Relaxed structures from a DFT study of MoO2Br2 adsorbed on Si-terminated Mo3Si(110) precovered with 3.7 N(CH3)2 per nm²

They can include metastable forms and reference structures, such as a clean host or a free molecule. Learned potentials proposed many of the starting structures, and made any amorphous part.

A slab (Br2C10H30Mo49N5O2Si24), relaxed in rev-vdW-DF2 with the first 32 atoms held:
122
Lattice="11.9807 0 0 -3.9936 11.2955 0 0 0 22.5" pbc="T T F"
Si 5.99 0 6
Si 9.984 1.412 6
Si 1.997 2.824 6
Si 5.99 4.236 6
Si -1.997 5.648 6
Si 1.997 7.06 6
Si 5.99 8.472 6
Si -1.997 9.884 6
Mo 0.499 0.706 6.865
Mo 3.494 0.706 6.865
Mo -0.499 3.53 6.865
Mo 8.486 3.53 6.865
Mo 4.493 6.354 6.865
Mo 7.488 6.354 6.865
Mo 0.499 9.178 6.865
Mo 3.494 9.178 6.865
Mo 7.987 0.706 7.729
Mo 5.99 2.118 7.729
Mo 3.994 3.53 7.729
Mo 1.997 4.942 7.729
Mo 0 6.354 7.729
Mo -1.997 7.766 7.729
Mo 7.987 9.178 7.729
Mo 5.99 10.589 7.729
Mo 1.498 2.118 8.594
Mo 10.483 2.118 8.594
Mo 6.489 4.942 8.594
Mo 9.485 4.942 8.594
Mo 2.496 7.766 8.594
Mo 5.491 7.766 8.594
Mo -1.498 10.589 8.594
Mo 1.498 10.589 8.594
Si 4.002 1.448 9.431
Si -0.004 4.239 9.42
Si 7.988 7.053 9.434
Si -0.002 8.464 9.439
Si 3.994 9.899 9.408
Si 7.979 11.294 9.445
Si 7.985 2.846 9.453
Si 4.011 5.651 9.479
Mo 9.421 0.643 10.334
Mo 6.535 0.815 10.296
Mo 2.525 3.599 10.317
Mo 1.452 6.282 10.342
Mo -1.444 6.422 10.333
Mo -2.548 9.115 10.321
Mo 6.54 9.253 10.315
Mo 5.45 3.496 10.456
Mo 1.973 0.703 11.138
Mo -0.01 2.109 11.132
Mo 9.985 3.524 11.148
Mo 3.987 7.814 11.111
Mo 1.985 9.237 11.098
Mo -0.01 10.633 11.106
Mo 8.012 4.951 11.168
Mo 6.026 6.387 11.158
Mo 8.455 7.663 12.029
Mo 4.363 10.496 12.024
Mo 4.343 1.985 12.088
Mo 7.627 2.2 12.143
Mo 0.384 4.744 12.069
Mo 3.558 5.113 12.113
Mo -0.428 7.951 12.079
Mo 7.557 10.663 12.133
Si 6.034 0.109 12.647
Si 9.972 1.363 12.73
Si 1.891 7.191 12.655
Si 6.066 8.579 12.695
Si -2.023 9.87 12.743
Si 1.969 2.836 12.751
Si -1.882 5.724 12.784
Si 6.184 4.234 12.882
O 4.873 4.816 13.796
O 2.747 6.234 13.771
Mo 4.697 6.874 13.781
N 10.733 0.381 14.107
N 7.041 3.174 14.148
N -0.636 5.108 14.105
H 2.766 0.376 14.24
H 10.74 3.089 14.244
N -1.206 9.063 14.193
H 0.568 1.404 14.337
N 2.892 2.47 14.285
H 8.81 4.302 14.299
H 0.591 10.188 14.329
H 4.85 10.748 14.448
H 5.26 2.149 14.603
H 0.022 7.051 14.61
H 8.987 7.972 14.631
C -0.128 0.813 14.939
C 8.173 3.674 14.929
C -0.778 3.862 14.864
H 2.733 4.504 14.918
C 2.957 1.178 14.959
C -0.067 9.583 14.965
C 5.786 10.979 14.98
C 6.191 2.445 15.095
C -0.061 6.061 15.067
C -2.189 8.516 15.147
H 0.223 3.527 15.167
H 8.752 2.813 15.302
C 2.916 3.512 15.332
Br 3.553 8.591 15.336
H 6.206 10.03 15.348
H -3.603 11.218 15.328
H 3.952 1.03 15.406
H 6.707 1.532 15.442
H 0.946 5.734 15.368
H 0.535 8.754 15.369
Br 6.63 6.8 15.466
H -2.654 9.332 15.732
H 9.51 0.324 15.843
H 2.226 1.119 15.785
H -0.476 1.409 15.803
H -1.38 4.02 15.777
H 7.824 4.28 15.783
H -0.415 10.186 15.822
H 3.88 3.521 15.858
H -1.709 7.83 15.858
H 5.962 3.085 15.965
H -0.695 6.111 15.97
H 2.131 3.279 16.077

A slab (Br2C10H30Mo49N5O2Si24), relaxed in rev-vdW-DF2 with the first 32 atoms held:
122
Lattice="11.9807 0 0 -3.9936 11.2955 0 0 0 22.5" pbc="T T F"
Si 5.99 0 6
Si 9.984 1.412 6
Si 1.997 2.824 6
Si 5.99 4.236 6
Si -1.997 5.648 6
Si 1.997 7.06 6
Si 5.99 8.472 6
Si -1.997 9.884 6
Mo 0.499 0.706 6.865
Mo 3.494 0.706 6.865
Mo -0.499 3.53 6.865
Mo 8.486 3.53 6.865
Mo 4.493 6.354 6.865
Mo 7.488 6.354 6.865
Mo 0.499 9.178 6.865
Mo 3.494 9.178 6.865
Mo 7.987 0.706 7.729
Mo 5.99 2.118 7.729
Mo 3.994 3.53 7.729
Mo 1.997 4.942 7.729
Mo 0 6.354 7.729
Mo -1.997 7.766 7.729
Mo 7.987 9.178 7.729
Mo 5.99 10.589 7.729
Mo 1.498 2.118 8.594
Mo 10.483 2.118 8.594
Mo 6.489 4.942 8.594
Mo 9.485 4.942 8.594
Mo 2.496 7.766 8.594
Mo 5.491 7.766 8.594
Mo -1.498 10.589 8.594
Mo 1.498 10.589 8.594
Si -0.006 0.015 9.428
Si 4.005 1.454 9.43
Si -0.005 4.225 9.434
Si 7.989 7.048 9.43
Si 0.003 8.464 9.436
Si 3.999 9.916 9.415
Si 7.99 2.841 9.454
Si 4.01 5.646 9.483
Mo 6.547 0.808 10.299
Mo 2.516 3.604 10.334
Mo 1.456 6.282 10.333
Mo -1.437 6.41 10.327
Mo -2.53 9.105 10.303
Mo 6.541 9.253 10.294
Mo 9.418 0.633 10.366
Mo 5.437 3.501 10.46
Mo 1.983 0.715 11.127
Mo 3.998 7.82 11.083
Mo 1.993 9.238 11.094
Mo 0 10.641 11.095
Mo -0.036 2.089 11.165
Mo 9.981 3.51 11.162
Mo 8.014 4.948 11.158
Mo 6.028 6.394 11.167
Mo 8.48 7.649 12.002
Mo 7.593 10.629 12.021
Mo 4.331 1.99 12.095
Mo 7.631 2.213 12.137
Mo 0.391 4.762 12.076
Mo 3.547 5.134 12.131
Mo -0.421 7.94 12.059
Mo 4.323 10.43 12.13
Si 6.02 0.134 12.645
Si 1.885 7.187 12.643
Si 6.159 8.607 12.694
Si -1.984 9.872 12.706
Si 9.934 1.316 12.827
Si 1.94 2.837 12.761
Si -1.865 5.735 12.79
Si 6.161 4.24 12.867
Mo 4.771 6.909 13.718
O 4.86 4.835 13.791
O 2.805 6.395 13.829
N -0.623 5.136 14.116
H 2.747 0.39 14.249
H 0.461 0.907 14.204
N 7.024 3.242 14.155
N -1.229 9.09 14.194
N 2.839 2.485 14.299
H 10.668 3.147 14.281
H 8.714 4.495 14.298
H 0.573 10.202 14.328
N 10.366 0.876 14.493
H 5.245 2.201 14.605
H 0.045 7.078 14.601
H 8.924 8.059 14.614
Br 3.876 9.254 14.671
C -0.798 3.897 14.878
C 8.086 3.875 14.947
H 2.708 4.527 14.898
C 11.711 0.7 14.997
C 2.892 1.194 14.976
C -0.087 9.6 14.967
C 6.148 2.554 15.114
C -0.039 6.093 15.066
C -2.223 8.546 15.14
H 8.384 0.789 15.186
H 0.193 3.51 15.156
C 2.865 3.537 15.331
H 8.698 3.103 15.421
H 0.967 5.763 15.365
H 0.509 8.767 15.373
H 7.868 10.964 15.368
H 3.872 1.065 15.463
C 9.407 0.717 15.569
H 6.658 1.682 15.555
H 7.65 4.525 15.724
Br 6.396 6.923 15.668
H 2.125 1.121 15.769
H -0.077 1.385 15.849
H -1.364 4.087 15.808
H -1.766 7.81 15.814
H -2.643 9.36 15.761
H -0.428 10.206 15.823
H 5.867 3.249 15.924
H 3.822 3.538 15.869
H -0.668 6.152 15.972
H 2.066 3.331 16.07
H 5.532 11.029 16.055
H 9.568 1.494 16.346

A slab (Br2C10H30Mo49N5O2Si24), relaxed in rev-vdW-DF2 with the first 32 atoms held:
122
Lattice="11.9807 0 0 -3.9936 11.2955 0 0 0 22.5" pbc="T T F"
Si 5.99 0 6
Si 9.984 1.412 6
Si 1.997 2.824 6
Si 5.99 4.236 6
Si -1.997 5.648 6
Si 1.997 7.06 6
Si 5.99 8.472 6
Si -1.997 9.884 6
Mo 0.499 0.706 6.865
Mo 3.494 0.706 6.865
Mo -0.499 3.53 6.865
Mo 8.486 3.53 6.865
Mo 4.493 6.354 6.865
Mo 7.488 6.354 6.865
Mo 0.499 9.178 6.865
Mo 3.494 9.178 6.865
Mo 7.987 0.706 7.729
Mo 5.99 2.118 7.729
Mo 3.994 3.53 7.729
Mo 1.997 4.942 7.729
Mo 0 6.354 7.729
Mo -1.997 7.766 7.729
Mo 7.987 9.178 7.729
Mo 5.99 10.589 7.729
Mo 1.498 2.118 8.594
Mo 10.483 2.118 8.594
Mo 6.489 4.942 8.594
Mo 9.485 4.942 8.594
Mo 2.496 7.766 8.594
Mo 5.491 7.766 8.594
Mo -1.498 10.589 8.594
Mo 1.498 10.589 8.594
Si -0.002 0.003 9.44
Si 3.995 1.421 9.419
Si -0.009 4.238 9.434
Si 8.009 7.063 9.437
Si 3.989 9.897 9.409
Si 7.989 2.841 9.451
Si 3.996 5.649 9.473
Si -0.008 8.466 9.45
Mo 9.4 0.661 10.332
Mo 6.547 0.848 10.313
Mo 2.526 3.595 10.321
Mo -1.465 6.412 10.344
Mo 6.569 9.247 10.287
Mo 5.447 3.458 10.362
Mo 1.44 6.273 10.351
Mo -2.55 9.104 10.354
Mo 1.979 0.703 11.134
Mo -0.003 2.109 11.131
Mo 6.033 6.381 11.093
Mo 3.992 7.798 11.111
Mo 1.985 9.232 11.099
Mo -0.005 10.642 11.104
Mo 9.97 3.498 11.178
Mo 8.013 4.918 11.185
Mo 4.356 10.487 11.98
Mo 4.365 2.012 12.107
Mo 0.377 4.724 12.091
Mo 3.571 5.121 12.121
Mo 8.427 7.583 12.126
Mo -0.432 7.927 12.084
Mo 7.599 10.672 12.105
Mo 7.576 2.268 12.444
Si 6.032 0.124 12.62
Si 6.053 8.624 12.633
Si 10.009 1.319 12.724
Si 1.984 2.842 12.749
Si 6.042 4.236 12.67
Si 1.887 7.18 12.654
Si -1.897 5.7 12.794
Si -1.974 9.88 12.764
Mo 4.774 6.877 13.719
O 4.968 4.841 13.83
O 2.784 6.271 13.771
H 2.994 0.364 14.147
N 10.816 0.375 14.096
N -0.728 5.082 14.131
N 3.05 2.466 14.202
N -1.101 9.172 14.239
H 0.842 10.036 14.165
H 0.612 1.486 14.316
H 10.48 3.116 14.304
N 7.614 2.226 14.493
H 5.014 10.62 14.48
H 8.257 4.244 14.608
H -0.012 7.009 14.606
Br 7.21 6.913 14.788
C -0.043 0.842 14.911
C 3.154 1.169 14.868
C -0.982 3.867 14.91
H 2.881 4.486 14.899
H -3.044 8.656 14.915
C 0.16 9.569 14.884
H 7.095 0.227 14.987
C 5.946 10.902 14.991
C -0.12 6.029 15.079
C 7.765 3.479 15.218
H 4.16 1.071 15.3
H -0.017 3.465 15.25
C 3.085 3.483 15.276
H 0.672 8.688 15.304
C -2.038 8.804 15.313
H 6.443 9.973 15.314
H -3.468 11.261 15.257
C 7.102 1.235 15.419
H 0.88 5.675 15.378
H 6.777 3.878 15.527
Br 3.908 8.341 15.607
H 2.423 1.08 15.694
H 6.061 1.488 15.712
H -0.026 10.261 15.723
H -0.4 1.393 15.801
H 4.065 3.479 15.777
H 10.387 4.099 15.799
H -1.727 7.89 15.838
H 9.68 0.207 15.88
H 2.311 3.22 16.024
H -0.747 6.114 15.983
H 8.356 3.324 16.142
H -2.074 9.62 16.061
H 7.699 1.222 16.351

A slab (Br2C10H30Mo49N5O2Si24), relaxed in rev-vdW-DF2 with the first 32 atoms held:
122
Lattice="11.9807 0 0 -3.9936 11.2955 0 0 0 22.5" pbc="T T F"
Si 5.99 0 6
Si 9.984 1.412 6
Si 1.997 2.824 6
Si 5.99 4.236 6
Si -1.997 5.648 6
Si 1.997 7.06 6
Si 5.99 8.472 6
Si -1.997 9.884 6
Mo 0.499 0.706 6.865
Mo 3.494 0.706 6.865
Mo -0.499 3.53 6.865
Mo 8.486 3.53 6.865
Mo 4.493 6.354 6.865
Mo 7.488 6.354 6.865
Mo 0.499 9.178 6.865
Mo 3.494 9.178 6.865
Mo 7.987 0.706 7.729
Mo 5.99 2.118 7.729
Mo 3.994 3.53 7.729
Mo 1.997 4.942 7.729
Mo 0 6.354 7.729
Mo -1.997 7.766 7.729
Mo 7.987 9.178 7.729
Mo 5.99 10.589 7.729
Mo 1.498 2.118 8.594
Mo 10.483 2.118 8.594
Mo 6.489 4.942 8.594
Mo 9.485 4.942 8.594
Mo 2.496 7.766 8.594
Mo 5.491 7.766 8.594
Mo -1.498 10.589 8.594
Mo 1.498 10.589 8.594
Si -0.006 0.015 9.429
Si 4.005 1.454 9.429
Si -0.005 4.224 9.434
Si 7.989 7.048 9.43
Si 0.002 8.464 9.436
Si 3.999 9.916 9.414
Si 7.99 2.841 9.454
Si 4.01 5.646 9.483
Mo 6.547 0.808 10.299
Mo 2.516 3.604 10.334
Mo 1.456 6.282 10.332
Mo -1.437 6.41 10.327
Mo -2.53 9.105 10.303
Mo 6.54 9.252 10.294
Mo 9.417 0.633 10.366
Mo 5.437 3.501 10.46
Mo 1.983 0.716 11.128
Mo 3.998 7.819 11.083
Mo 1.993 9.237 11.094
Mo 0 10.642 11.095
Mo -0.036 2.088 11.167
Mo 9.98 3.509 11.162
Mo 8.014 4.948 11.158
Mo 6.027 6.394 11.168
Mo 8.48 7.649 12.002
Mo 7.593 10.628 12.02
Mo 4.331 1.991 12.095
Mo 7.63 2.214 12.138
Mo 0.39 4.762 12.076
Mo 3.545 5.133 12.131
Mo -0.422 7.941 12.06
Mo 4.324 10.43 12.13
Si 6.02 0.134 12.645
Si 1.884 7.187 12.643
Si 6.158 8.607 12.695
Si -1.985 9.873 12.707
Si 9.931 1.313 12.83
Si 1.94 2.837 12.763
Si -1.867 5.735 12.79
Si 6.158 4.24 12.867
Mo 4.769 6.91 13.718
O 4.857 4.836 13.792
O 2.803 6.395 13.83
N -0.626 5.135 14.115
H 0.451 0.906 14.215
N 7.02 3.243 14.155
N -1.228 9.088 14.194
H 2.742 0.392 14.253
N 2.83 2.486 14.304
H 10.655 3.149 14.278
H 8.706 4.502 14.301
H 0.572 10.205 14.327
N 10.356 0.878 14.498
H 5.242 2.199 14.604
H 0.044 7.075 14.604
H 8.927 8.055 14.616
Br 3.872 9.254 14.67
C -0.804 3.895 14.874
C 8.078 3.882 14.949
H 2.703 4.528 14.901
C 11.699 0.698 15.007
C 2.885 1.196 14.981
C -0.086 9.6 14.965
C 6.142 2.558 15.115
H 0.186 3.501 15.146
C -0.042 6.09 15.067
C -2.221 8.545 15.141
H 8.372 0.798 15.184
C 2.856 3.539 15.336
H 8.692 3.112 15.426
H 0.964 5.757 15.367
H 0.513 8.768 15.369
H 7.855 10.961 15.376
H 3.865 1.068 15.467
C 9.393 0.723 15.572
H 6.652 1.689 15.562
H 7.638 4.531 15.724
Br 6.389 6.927 15.672
H 2.118 1.121 15.773
H -1.365 4.085 15.807
H -1.761 7.811 15.816
H -2.641 9.358 15.76
H -0.427 10.204 15.823
H -0.09 1.381 15.861
H 5.856 3.255 15.921
H 3.812 3.538 15.875
H -0.671 6.149 15.973
H 2.055 3.335 16.073
H 5.513 11.036 16.06
H 9.554 1.5 16.348

A slab (Br2C10H30Mo49N5O2Si24, net moment 0.4 μB), relaxed in rev-vdW-DF2 with the first 32 atoms held:
122
Lattice="11.9807 0 0 -3.9936 11.2955 0 0 0 27.5" pbc="T T F"
Si 5.99 0 6
Si 9.984 1.412 6
Si 1.997 2.824 6
Si 5.99 4.236 6
Si -1.997 5.648 6
Si 1.997 7.06 6
Si 5.99 8.472 6
Si -1.997 9.884 6
Mo 0.499 0.706 6.865
Mo 3.494 0.706 6.865
Mo -0.499 3.53 6.865
Mo 8.486 3.53 6.865
Mo 4.493 6.354 6.865
Mo 7.488 6.354 6.865
Mo 0.499 9.178 6.865
Mo 3.494 9.178 6.865
Mo 7.987 0.706 7.729
Mo 5.99 2.118 7.729
Mo 3.994 3.53 7.729
Mo 1.997 4.942 7.729
Mo 0 6.354 7.729
Mo -1.997 7.766 7.729
Mo 7.987 9.178 7.729
Mo 5.99 10.589 7.729
Mo 1.498 2.118 8.594
Mo 10.483 2.118 8.594
Mo 6.489 4.942 8.594
Mo 9.485 4.942 8.594
Mo 2.496 7.766 8.594
Mo 5.491 7.766 8.594
Mo -1.498 10.589 8.594
Mo 1.498 10.589 8.594
Si 11.977 0.003 9.445
Si 3.988 1.424 9.443
Si -0.004 4.224 9.446
Si 3.993 5.644 9.425
Si 7.984 7.054 9.436
Si -0.013 8.474 9.437
Si 3.985 9.89 9.418
Si 7.997 2.83 9.451
Mo 9.427 0.636 10.345
Mo 6.532 0.816 10.307
Mo 5.455 3.453 10.337
Mo 2.535 3.607 10.343
Mo 1.416 6.292 10.3
Mo -1.434 6.415 10.341
Mo -2.559 9.11 10.344
Mo 6.542 9.253 10.303
Mo 7.999 4.941 11.148
Mo 3.986 7.763 11.12
Mo 1.98 9.195 11.126
Mo -0.012 10.615 11.121
Mo 1.968 0.696 11.155
Mo -0.021 2.106 11.165
Mo 9.986 3.536 11.159
Mo 5.992 6.335 11.159
Mo 3.574 5.099 12.019
Mo 8.401 7.633 12.03
Mo 4.361 10.455 12.007
Mo 4.376 2.031 12.094
Mo 0.442 4.82 12.126
Mo -0.432 7.925 12.082
Mo 7.53 10.66 12.145
Mo 7.613 2.264 12.161
Si 6.035 0.111 12.648
Si 1.98 2.863 12.735
Si 1.944 7.01 12.652
Si 6.031 8.522 12.662
Si 9.926 1.348 12.759
Si 5.918 4.149 12.766
Si -1.891 5.728 12.782
Si -2.036 9.88 12.752
N 10.666 0.329 14.139
N -0.7 5.116 14.133
N 3.061 2.544 14.187
N 6.888 3.397 14.169
N -1.257 9.063 14.212
H 10.538 3.139 14.271
H 8.255 5.02 14.262
H 0.5 10.241 14.34
H 2.597 0.51 14.441
H 0.465 1.409 14.367
H 3.514 4.619 14.477
H 4.796 10.648 14.473
H 8.956 7.945 14.636
H 5.524 1.868 14.716
H -0.005 7.043 14.657
C -0.914 3.876 14.887
C 7.745 4.319 14.933
C -0.212 0.803 14.98
C -0.135 9.622 14.985
C 5.714 10.935 15.017
C 2.896 1.37 15.052
C 3.254 3.718 15.06
C -0.11 6.053 15.105
C 6.322 2.467 15.164
H 0.061 3.47 15.192
C -2.239 8.508 15.165
H 0.888 5.699 15.408
H 0.483 8.809 15.402
H 6.162 10.014 15.425
H -3.65 11.233 15.377
H 7.116 1.782 15.508
H 8.487 3.744 15.505
H 3.847 1.143 15.557
H 2.33 3.937 15.623
H 7.133 4.902 15.646
H -2.722 9.322 15.735
H 11.409 1.396 15.838
H 2.142 1.549 15.838
H 4.058 3.534 15.785
H 10.489 4.07 15.807
H -0.501 10.226 15.832
H 9.413 0.304 15.851
H -1.749 7.839 15.883
H 5.942 3.014 16.044
H -0.735 6.103 16.014
O 0.553 2.489 17.86
O 1.666 5.057 18.069
Mo 1.557 3.515 18.789
Br 3.781 2.528 18.925
Br 0.73 3.693 21.059

A slab (C10H30Mo48N5Si24), relaxed in rev-vdW-DF2 with the first 32 atoms held:
117
Lattice="11.9807 0 0 -3.9936 11.2955 0 0 0 22.5" pbc="T T F"
Si 5.99 0 6
Si 9.984 1.412 6
Si 1.997 2.824 6
Si 5.99 4.236 6
Si -1.997 5.648 6
Si 1.997 7.06 6
Si 5.99 8.472 6
Si -1.997 9.884 6
Mo 0.499 0.706 6.865
Mo 3.494 0.706 6.865
Mo -0.499 3.53 6.865
Mo 8.486 3.53 6.865
Mo 4.493 6.354 6.865
Mo 7.488 6.354 6.865
Mo 0.499 9.178 6.865
Mo 3.494 9.178 6.865
Mo 7.987 0.706 7.729
Mo 5.99 2.118 7.729
Mo 3.994 3.53 7.729
Mo 1.997 4.942 7.729
Mo 0 6.354 7.729
Mo -1.997 7.766 7.729
Mo 7.987 9.178 7.729
Mo 5.99 10.589 7.729
Mo 1.498 2.118 8.594
Mo 10.483 2.118 8.594
Mo 6.489 4.942 8.594
Mo 9.485 4.942 8.594
Mo 2.496 7.766 8.594
Mo 5.491 7.766 8.594
Mo -1.498 10.589 8.594
Mo 1.498 10.589 8.594
Si 11.977 0.004 9.446
Si 3.987 1.423 9.443
Si -0.004 4.224 9.446
Si 3.994 5.646 9.424
Si 7.983 7.055 9.436
Si -0.011 8.475 9.435
Si 3.985 9.889 9.416
Si 7.997 2.83 9.451
Mo 9.427 0.636 10.341
Mo 6.533 0.816 10.307
Mo 5.456 3.454 10.335
Mo 2.534 3.607 10.34
Mo 1.417 6.291 10.3
Mo -1.435 6.416 10.335
Mo -2.559 9.11 10.342
Mo 6.543 9.254 10.304
Mo 7.999 4.94 11.149
Mo 3.987 7.764 11.119
Mo 1.979 9.194 11.125
Mo -0.012 10.614 11.122
Mo 1.969 0.697 11.16
Mo -0.019 2.107 11.17
Mo 9.987 3.536 11.161
Mo 5.993 6.334 11.159
Mo 3.575 5.097 12.012
Mo 8.402 7.635 12.03
Mo 4.363 10.454 12.002
Mo 4.385 2.037 12.088
Mo 0.442 4.819 12.126
Mo -0.433 7.919 12.075
Mo 7.531 10.659 12.146
Mo 7.612 2.263 12.161
Si 6.037 0.108 12.646
Si 1.947 7.009 12.65
Si 1.989 2.867 12.739
Si 6.03 8.521 12.664
Si -2.035 9.875 12.75
Si 9.925 1.345 12.754
Si 5.912 4.149 12.769
Si -1.893 5.733 12.774
N -0.701 5.117 14.137
N 10.665 0.334 14.152
N 3.023 2.543 14.23
N 6.894 3.39 14.171
N -1.258 9.07 14.226
H 10.548 3.14 14.265
H 8.276 4.997 14.258
H 0.503 10.24 14.337
H 2.598 0.501 14.442
H 0.466 1.405 14.361
H 3.405 4.622 14.532
H 4.801 10.653 14.488
H 5.514 1.877 14.709
H -0.021 7.048 14.652
H 8.953 7.963 14.651
C -0.906 3.876 14.883
C 7.759 4.302 14.931
C -0.209 0.804 14.979
C -0.13 9.622 14.988
C 5.717 10.942 15.032
C 2.887 1.354 15.066
C 3.218 3.702 15.112
C -0.117 6.058 15.102
C 6.321 2.463 15.159
H 0.075 3.469 15.175
C -2.239 8.522 15.178
H 0.891 5.715 15.394
H 0.492 8.807 15.397
H 6.167 10.021 15.442
H -3.649 11.234 15.379
H 7.106 1.764 15.499
H 8.497 3.72 15.502
H 3.845 1.13 15.561
H 7.155 4.894 15.646
H 2.316 3.87 15.733
H 11.414 1.407 15.837
H 4.069 3.54 15.787
H 10.495 4.061 15.807
H -2.72 9.338 15.75
H -0.483 10.229 15.84
H 9.413 0.313 15.864
H 2.132 1.5 15.863
H -1.752 7.85 15.898
H 5.948 3.013 16.043
H -0.742 6.108 16.013
